Simulation summary

[PBEsol] wolframite InTaO4, Pd dopant on a Ta site, 1 in 4: substitution energy = 10.4 eV
[r2SCAN+D3(BJ)] monoclinic O3 V1 [C2/m]: maximum spin magnetic moment on a single atom = 0.824 μB
[r2SCAN] monoclinic Cu5 Pt1(001) slab [P2/m], 12.5 Å film: work function = 4.9 eV
[HSE06] monoclinic Al1 Cd1 Cu1 S3 [Cm]: shortest interatomic distance = 2.217 angstrom
[r2SCAN+rVV10] BaSiO3 [P212121], Cr substituting for Si, 1 in 8: total spin moment ms of the cell = 2 μB, maximum spin magnetic moment on a single atom = 1.575 μB
[HSE06] AuSn3Sb [P21/c], (001) surface, 12.0 Å film (remark: doubtful: it includes the strain energy of another functional's geometry): γ_surf = 0.3 J m-2
[PBEsol] tetragonal Pb4 S1 Se2 Te1(110) slab [P4/mmm], 12.3 Å film: ionisation energy = 4.3 eV
[TM] Ag3 Au8, film, in (100) orientation,, about 13 Å thick ({510} on the underlying cubic axes): density of states N(E) averaged over approximately EF ± 0.2 eV = 0.273 states/eV per atom
[r2SCAN] monoclinic F6 In2 Ti1 [C2/m] (remark: doubtful: it relaxed to a cell whose proportions differ from the given one's by over 8%): min. optical phonon freq. at Γ (imag. as negative) = 26.27 cm^-1
[vdW-DF-cx] Ni6AuZn5 [P2/m], (001) surface, 18.7 Å film (remark: doubtful: the cell's symmetry or starting geometry may have kept it from a lower structure): work function = 4.7 eV
[PBEsol] trigonal La1 Mg1 Ru1 [P31m], Au dopant on a Ru site (next to 3 La and 6 Mg), 1 in 9: density of states N(E) averaged over approximately EF ± 0.4 eV = 0.541 states/eV per atom
[r2SCAN] orthorhombic Ca1 In8 Ir2 Sr1 [Pmm2]: ΔHf = -0.5 eV per atom
[HSE06] orthorhombic Cu2 Ge1 S2 Te1 [Imm2], N dopant on a S site, 1 in 10: calculated maximum bandgap in the neighbourhood of the Fermi energy = 0.997 eV, calculated energy of the lowest unoccupied state relative to the highest occupied state = 0.000 eV
[AM05] hexagonal B6 Nb1 Sc2 [P6/mmm], C dopant on a B site, 16.7% C (remark: doubtful: the average over energy may be far from the value at the Fermi level itself, and can even change the other way): density of states N(E) averaged over approximately EF ± 0.4 eV = 0.129 states/eV per atom
[HSE06] triclinic Au1 O8 Rb1 S2 [P-1], neutral native Au interstitial, 36-atom cell, from the pure elements: E_form = 1.6 eV
[PBEsol] Si5C3 [I-42m], Sb substituting for Si (4-fold site), 2.5% Sb: calculated energy of the lowest unoccupied state relative to the highest occupied state = 0.000 eV